Q: What does LDA give for a (001)-oriented BaTiO3/BaSnO3 perovskite superlattice (1 and 1 cation planes in turn, stress-free, space group Amm2, pseudocubic axes a ≤ b, single domain at 0 K and fixed strain) (remark: the same calculation in r2SCAN+rVV10 missed its lab check)?
A: The lowest principal static permittivity is 23.9, the middle principal static permittivity is 27.7 and the highest principal static permittivity is 31.5.

Q: What does GGA-PBEsol give for the Ruddlesden-Popper phase Sr5Ti4O13 with 1 Ba substituted for Sr in a cell of 2 formula units (stress-free, space group P1, the ideal Ruddlesden-Popper cell's axes a ≤ b, single domain at 0 K and fixed strain) (remark: the same calculation in r2SCAN+rVV10 missed its lab check; a very soft mode makes the permittivity uncertain along one axis; functionals disagree over twofold along one direction; functionals disagree on whether it's polar; the cell is polar, so this may be a frozen ferroelectric's response)?
A: The lowest principal static permittivity is 52.6, the middle principal static permittivity is 340 and the highest principal static permittivity is 590.

Task: estimate the GGA-PBEsol result for anatase TiO2 with 1 Er for Ti and 1 Ta for Ti in 16 formula units (lowest arrangement found, stress-free, space group P1, the ideal anatase cell's axes a ≤ b, single domain at 0 K and fixed strain) (remark: the same calculation in r2SCAN+rVV10 missed its lab check; the cell is polar, so this may be a frozen ferroelectric's response).
Answer: lowest principal static permittivity 28.3, middle principal static permittivity 59.2 and highest principal static permittivity 71.7

Task: estimate the r2SCAN+rVV10 with PBEsol's Born charges and ε∞ result for Ruddlesden-Popper Sr5Ti4O13 with 1 Zr for Ti in 2 formula units (stress-free, space group C2, the ideal Ruddlesden-Popper cell's axes a ≤ b, single domain at 0 K and fixed strain) (remark: this method missed its lab check; a very soft mode makes the permittivity uncertain along one axis; functionals disagree on whether it's polar).
Answer: lowest principal static permittivity 56.5, middle principal static permittivity 620 and highest principal static permittivity 740